DFT results

When MoSi2-type Au2Al (101) in I4/mmm (15.6 Å film) is calculated with HISS, the work function is 4.79 eV.
When the (100) surface of Sr2CaZn9 in C2/m (13.5 Å film) is calculated with HSE06, the density of states N(E) averaged over approximately EF ± 0.2 eV is 0.413 states/eV per atom.
We ran HSEsol on Y substituting for Zr in ZrIr2In in P4/mmm (1 in 8) and found that its density of states N(E) averaged over approximately EF ± 0.4 eV is 0.275 states/eV per atom.
When Pt2GeBi in Pbcm is calculated with PET-MAD-S 1.6 (machine-learned potential), the atomic volume is 20.0 Å^3/atom.
We ran MACE-MPA-0 (machine-learned potential) on MnCo3 (100) in I4/mmm (6.9 Å film) and found that its surface energy σ is 2.32 J/m^2.
When the (101) surface of V8Mo in I4/mmm (5.6 Å film) is calculated with PBEsol, the work function is 3.93 eV.
We ran r2SCAN on a neutral La vacancy defect (v_{La}) (next to 3 Bi and 3 Te) in La8Bi4SbTe3 in R-3m (32-atom cell) and found that its average outward displacement of the defect's nearest neighbors is -0.001 Å and its greatest distance moved by any host atom is 0.064 Å.
We ran r2SCAN on Zr2AuAl2 (100) in P4/mbm (9.8 Å film) and found that its work function is 3.80 eV.
We ran PBEsol+DMFT on NbIr4Al5 in P4/mmm and found that its theoretical VBM–CBM gap is 0.00 eV.
When a (10-10) film of Ta2Co3Sn (about 13 Å thick (on the ordered crystal's own axes), with Ni for the outermost Co) is calculated with LDA, the density of states N(E) averaged over approximately EF ± 0.2 eV is 1.255 states/eV per atom.
We ran r²SCAN+D3(BJ) on a sheet of ScIBr in P21/m (2 layers) and found that its work function is 3.27 eV.
When Ta3Mo (010) in P21/m (9.2 Å film) is calculated with rev-vdW-DF2, the density of states N(E) averaged over approximately EF ± 0.2 eV is 0.935 states/eV per atom.
We ran PBEsol on Zn4SeTe3 in Cm (remark: doubtful) and found that its εs is 11.2.
We ran r²SCAN+rVV10 on a sheet of Pb5S2I6 in C2/m (3 layers) and found that its electron affinity χ is 3.91 eV.
We ran HSE06 on a (001) film of NiAu (about 14 Å thick, with Cu for the outermost Au) and found that its theoretical VBM–CBM gap is 0.00 eV.
When a neutral Sb vacancy defect (v_{Sb}) (site 1 of 2) in Al8PAs5Sb2 in Cm (48-atom cell) is calculated with HSE06, the average outward displacement of the defect's nearest neighbors is -0.372 Å and the greatest distance moved by any host atom is 0.537 Å.
When AgAu5In2 in C2 is calculated with PBEsol, the atomic volume is 17.8 Å^3/atom.
When VMoN2 in P-6m2 is calculated with PET-OMAD-S (machine-learned potential), the atomic volume is 9.1 Å^3/atom.
We ran PBEsol on Ag7Cu3 (110) in P4/mmm (8.1 Å film) and found that its surface energy σ is 1.25 J/m^2.
We ran HISS on In4AlP2As3 (010) in Cm (4.2 Å film) and found that its electron affinity χ is 3.43 eV.
When MgAg2SnTe3Se in Cm is calculated with LMBJ, the theoretical VBM–CBM gap is 0.64 eV.
When Sn3SiGe4 in Amm2 is calculated with PBEsol, the density of states N(E) averaged over approximately EF ± 0.4 eV is 0.113 states/eV per atom.
We ran r2SCAN on HfTiV2N4 (11-20) in R3m (4.5 Å film) and found that its work function is 3.40 eV.
We ran HISS on RuCo2Ni3Al6 in Pmm2 and found that its net magnetization is 0.16 μB/atom.
When Si substituting for O in pyrite-type SnO2 in Pa-3 (1 in 16) is calculated with r²SCAN+D3(BJ)-ATM, the substitution energy is 6.20 eV.
We ran LC-ωPBE on Mg8N4H3F in R-3m and found that its median photon energy hν for optical transitions is 12.85 eV.
When Ga4P2AsSb in Pm is calculated with r2SCAN, the theoretical maximum gap around the Fermi energy is 0.312 eV and the theoretical gap between the highest occupied and lowest unoccupied levels is 0.312 eV.
We ran r2SCAN on Sc4O5 in I4/m and found that its atomic volume is 11.6 Å^3/atom.
We ran r2SCAN on a neutral Sc vacancy (14-fold site) in Sc5Si2As in Fmmm (32-atom cell) and found that its density of states N(E) averaged over approximately EF ± 0.4 eV is 0.960 states/eV per atom.
When a Co substitutional on Cu (Co_{Cu}) in stannite Cu2CdSnSe4 in I-42m (1 in 8) is calculated with HSE06 (remark: doubtful: it includes the strain energy of another functional's geometry), the substitution energy is 0.19 eV.
We ran r2SCAN on Zr4Te3Se in Pm (remark: doubtful: the cell and its end members may not have kept one structure) and found that its mixing energy relative to ZrTe and ZrSe in the Pnma structure is 20.78 meV/atom.
When a Nb substitutional on Re (Nb_{Re}) (site 1 of 2) in Re3MoO12 in Pmmm (1 in 6) is calculated with r2SCAN (remark: doubtful), the substitution energy is -3.85 eV.